First-principles data

[HSE06 + Boltzmann transport with a constant relaxation time] tetragonal Hf-In compound Hf2In5 (P4/mbm, tetragonal), r2SCAN-relaxed structure (remark: the same calculation in r2SCAN missed its lab check on Hall coefficients for a constant mean free path; so anisotropic that a polycrystal's value can lie far from the mean): ordinary Hall effect (OHE) coefficient in a weak a-axis magnetic field at 295 K (negative for electrons) = 6.76 ×10⁻¹⁰ m³/C, low-field ordinary Hall coeff. (295 K, B ∥ c, n-type negative) = 2.84 ×10⁻¹⁰ m³/C, directional mean of the ordinary Hall coefficient for ωcτ ≪ 1 at 295 K (RH < 0 for electrons) = 5.45 ×10⁻¹⁰ m³/C
[LAK + Boltzmann transport with a constant relaxation time] cubic Ir-Sn compound IrSn2 (Fm-3m, cubic), r2SCAN-relaxed structure (remark: the same calculation in r2SCAN missed its lab check on Hall coefficients for a constant mean free path): ordinary RH at 295 K (low-field limit, negative if electron-like) = 3.27 ×10⁻¹⁰ m³/C
[r2SCAN with spin–orbit coupling + Boltzmann transport with a constant relaxation time] LuIrSi (Pnma), r2SCAN structure, axes b < a < c (remark: the same calculation in r2SCAN missed its lab check on Hall coefficients for a constant mean free path; the mean Hall coefficient's sign depends on the scattering that is assumed): ordinary Hall effect (OHE) coefficient in a weak a-axis magnetic field at 295 K (negative for electrons) = 6.11 ×10⁻¹⁰ m³/C, low-field ordinary Hall constant at 295 K for a field applied along the b direction (positive if hole-like) = 2.26 ×10⁻¹⁰ m³/C, low-field ordinary Hall coeff. (295 K, B ∥ c, n-type negative) = -3.94 ×10⁻¹⁰ m³/C, directional mean of the ordinary Hall coefficient for ωcτ ≪ 1 at 295 K (RH < 0 for electrons) = 1.48 ×10⁻¹⁰ m³/C
[HSE06 + Boltzmann transport with a constant relaxation time] fluorite-type cobalt disilicide (Fm-3m, cubic), r2SCAN-relaxed structure (remark: the same calculation in r2SCAN missed its lab check on Hall coefficients for a constant mean free path): ordinary RH at 295 K (low-field limit, negative if electron-like) = 2.20 ×10⁻¹⁰ m³/C
[r2SCAN + Boltzmann transport with electron-phonon scattering] cubic Ni-Sc-Al compound Ni2ScAl (Fm-3m, cubic) (remark: this method missed its lab check on Hall coefficients for a constant mean free path): ordinary RH at 295 K (low-field limit, negative if electron-like) = 1.74 ×10⁻¹⁰ m³/C, lattice-scattering-limited Hall mobility at 295 K = 13 cm²/(V s)
[PBEsol + Boltzmann transport with a constant relaxation time] hexagonal La-Ga compound LaGa2 (P6/mmm, hexagonal), r2SCAN-relaxed structure (remark: the same calculation in r2SCAN missed its lab check on Hall coefficients for a constant mean free path; the lattice has imaginary phonons at 295 K in one or more functionals; a component's sign depends on the scattering that is assumed): ordinary Hall effect (OHE) coefficient in a weak a-axis magnetic field at 295 K (negative for electrons) = 2.61 ×10⁻¹⁰ m³/C, low-field ordinary Hall coeff. (295 K, B ∥ c, n-type negative) = 3.65 ×10⁻¹⁰ m³/C, directional mean of the ordinary Hall coefficient for ωcτ ≪ 1 at 295 K (RH < 0 for electrons) = 2.96 ×10⁻¹⁰ m³/C
[r2SCAN + Boltzmann transport with a constant mean free path] orthorhombic lutetium germanide (Lu3Ge4) (Cmcm, orthorhombic), r2SCAN-relaxed structure, a < b < c (remark: this method missed its lab check): ordinary Hall effect (OHE) coefficient in a weak a-axis magnetic field at 295 K (negative for electrons) = 1.66 ×10⁻¹⁰ m³/C, low-field ordinary Hall constant at 295 K for a field applied along the b direction (positive if hole-like) = 10.3 ×10⁻¹⁰ m³/C, low-field ordinary Hall coeff. (295 K, B ∥ c, n-type negative) = 5.95 ×10⁻¹⁰ m³/C, directional mean of the ordinary Hall coefficient for ωcτ ≪ 1 at 295 K (RH < 0 for electrons) = 5.95 ×10⁻¹⁰ m³/C
[HSE06 + Boltzmann transport with a constant relaxation time] ullmannite-type NiSbSe, r2SCAN-relaxed structure (remark: the same calculation in r2SCAN missed its lab check on Hall coefficients for a constant mean free path; the mean Hall coefficient's sign depends on the scattering that is assumed): ordinary RH at 295 K (low-field limit, negative if electron-like) = -5.96 ×10⁻¹⁰ m³/C
[r2SCAN + Boltzmann transport with a constant mean free path] Li5Ni3N3 (P-62m), r2SCAN structure (remark: this method missed its lab check; a component's sign depends on the scattering that is assumed; so anisotropic that a polycrystal's value can lie far from the mean; numerically unsure, as it hardly conducts in one direction): ordinary Hall effect (OHE) coefficient in a weak a-axis magnetic field at 295 K (negative for electrons) = 0.100 ×10⁻¹⁰ m³/C, low-field ordinary Hall coeff. (295 K, B ∥ c, n-type negative) = -16.3 ×10⁻¹⁰ m³/C, directional mean of the ordinary Hall coefficient for ωcτ ≪ 1 at 295 K (RH < 0 for electrons) = -5.38 ×10⁻¹⁰ m³/C
[HSE06 + Boltzmann transport with a constant mean free path] alpha-AuSe (C2/m), r2SCAN structure, axes b < c < a (remark: the same calculation in r2SCAN missed its lab check; without dispersion, so weakly bound layers or chains may lie too far apart; its Fermi surface is small, so slight doping could change this greatly; a component's sign depends on the scattering that is assumed; so anisotropic that a polycrystal's value can lie far from the mean; numerically unsure, as it hardly conducts in one direction): directional mean of the ordinary Hall coefficient for ωcτ ≪ 1 at 295 K (RH < 0 for electrons) = -32.3 ×10⁻¹⁰ m³/C
[HSE06 + Boltzmann transport with a constant relaxation time] YPdPb (P-62m), r2SCAN structure (remark: the same calculation in r2SCAN missed its lab check on Hall coefficients for a constant mean free path; so anisotropic that a polycrystal's value can lie far from the mean): ordinary Hall effect (OHE) coefficient in a weak a-axis magnetic field at 295 K (negative for electrons) = -0.985 ×10⁻¹⁰ m³/C, low-field ordinary Hall coeff. (295 K, B ∥ c, n-type negative) = 23.9 ×10⁻¹⁰ m³/C, directional mean of the ordinary Hall coefficient for ωcτ ≪ 1 at 295 K (RH < 0 for electrons) = 7.31 ×10⁻¹⁰ m³/C
[LAK + Boltzmann transport with a constant relaxation time] Pu2C3-type diyttrium tricarbide, r2SCAN-relaxed structure (remark: the same calculation in r2SCAN missed its lab check on Hall coefficients for a constant mean free path): ordinary RH at 295 K (low-field limit, negative if electron-like) = 23.1 ×10⁻¹⁰ m³/C